First-principles data

With HISS, we obtain for a regular Si-Si bond with added OH near the interface of SiO2 on Si0.75Ge0.25(001) strained to Si (1.6 Å into the Si0.75Ge0.25 from interface 1) (remark: one site in one model; one charge is only metastable; a lower structure may be missing; its depth differs with its charge; the same calculation in HSE06 missed its lab check) a (+1/0) charge transition level above the VBM of Si0.75Ge0.25 of 1.53 eV.